Q: What does TASK give for an O vacancy with added H near the interface of amorphous Al2O3 on amorphous SiO2 (0.5 Å into the amorphous Al2O3 from interface 2) (remark: one site in one model; shallow levels aren't counted; the passivant doesn't stay bonded at the defect; includes a wider rearrangement of the stack; probably a metastable form; its depth differs with its charge)?
A: The thermodynamically stable charge state with E_F at the valence band maximum of amorphous Al₂O₃ is 3 e and the stable charge state with the Fermi level at the conduction band minimum of a-Al₂O₃ is -1 e.

Task: estimate the B3LYP-D4/C-PCM result for the second transition state in the aqueous cleavage of the Ge-Ge bond of Ge(OGeH3)3-GeH3 (a cluster model of germanium under its native oxide) by HF (3 further explicit waters, etchant at 1 mol/L, associative path; at this point: Ge-Ge breaks).
Answer: distance between the central Ge and the leaving Ge 3.401 angstrom and imaginary frequency (absolute value) 73 1/cm

Task: estimate the binary-encounter-Bethe (BEB) theory on G0W0 levels//ωB97X-D3(BJ) result for gaseous WF6 (name: tungsten hexafluoride) (remark: not checked against measurements).
Answer: Maxwell-averaged electron ionisation rate coefficient ⟨σv⟩ at T_e = 2 eV 1.6e-17 m³/s, Maxwell-averaged electron ionisation rate coefficient ⟨σv⟩ at T_e = 3 eV 3.4e-16 m³/s, Maxwell-averaged electron ionisation rate coefficient ⟨σv⟩ at T_e = 5 eV 4.6e-15 m³/s and Maxwell-averaged electron ionisation rate coefficient ⟨σv⟩ at T_e = 10 eV 4e-14 m³/s

Q: What does r²SCAN+rVV10 on rev-vdW-DF2 geometries give for an ordered monolayer of the carboxylic acid C19H38O2 (R-COOH → RCOO* + H*, R = octadecyl, H* on a surface anion) on pristine α-Al₂O₃(1-102) (remark: this kind of calculation missed its lab check)?
A: The packing density with the lower energy per molecule (2.74 vs. 4.11) is 4.11 molecules/nm².

Q: What does PBEsol + non-self-consistent spin-orbit coupling on rescaled r²SCAN geometries give for a free-standing 3.66 nm thick (001) film of Al3Zr (space group I4/mmm) (D023 structure, 25 atomic layers, both faces Al-terminated and cut 2.14 Å above the next Al/Zr layer, 300 K, current along [110]) (remark: not checked against measurements)?
A: The ballistic electrical conductance per unit width with a rigid -0.2 eV shift of the Fermi level is 19.1 G₀/nm, the ballistic electrical conductance per unit width with a rigid -0.1 eV shift of the Fermi level is 19.9 G₀/nm, the ballistic electrical conductance per unit width with a rigid +0.1 eV shift of the Fermi level is 21.3 G₀/nm and the ballistic electrical conductance per unit width with a rigid +0.2 eV shift of the Fermi level is 23.4 G₀/nm.

Task: estimate the HSE06 + one-dimensional multiphonon theory result for a complex of a substitutional Si impurity at the Al site and a N vacancy in wurtzite aluminium nitride (space group No. 186) (spin state with total moment 0 μB for defect charge -2 and 1 μB for defect charge -3) (remark: one charge is never the lowest (negative U); one vibration describes it poorly; such values missed their lab check badly, and real capture can be far faster).
Answer: direct nonradiative multiphonon electron capture cross section at room temperature, initial charge state -2 6.7e-22 cm², direct nonradiative multiphonon electron capture cross section at T = 150 K, initial charge state -2 2.8e-24 cm², direct nonradiative multiphonon electron capture cross section at T = 450 K, initial charge state -2 8.2e-21 cm², direct multiphonon rate coefficient for electron capture at room temperature into the defect with initial charge q = -2 1.4e-14 cm³/s and E_a of the electron capture cross section around 300 K, defect initially in charge state -2 0.18 eV

Q: What does HSE06 on r²SCAN geometries give for amorphous InGaZnO_x (In/Ga/Zn molar ratio 4/1/1) (defect-free) (remark: such values missed their lab check; a learned potential made the glass)?
A: The highest average absolute ⁶⁷Zn quadrupole coupling constant C_Q of 7 quenched models is 30.9 MHz, the 1σ configurational spread of the mean ⁶⁷Zn quadrupole coupling magnitude C_Q among 7 quenched configurations is 4.0 MHz, the gallium-71 mean absolute C_Q (average of 7 quenched samples) is 16.4 MHz, the average magnitude of the ⁷¹Ga quadrupole coupling constant C_Q, minimum of 7 quenched samples is 14.1 MHz, the mean size of the quadrupole coupling C_Q of ⁷¹Ga, highest of 7 quenched samples is 18.6 MHz and the 1σ scatter of the mean absolute C_Q = e²qQ/h of ⁷¹Ga over 7 quenched samples is 1.6 MHz.

Task: estimate the DD-RSH-CAM result for a substitutional O impurity at the As site in cubic Al₄Sb₃As (space group No. 215) (chemically ordered alloy).
Answer: distance between O and its nearest neighbor Al in the +1 charge state 1.92 angstrom, displacement of O from the lattice site in charge state +1 0.67 angstrom, distance between O and its nearest neighbor Al in the -1 charge state 1.85 angstrom and displacement of O from the lattice site in charge state -1 0.89 angstrom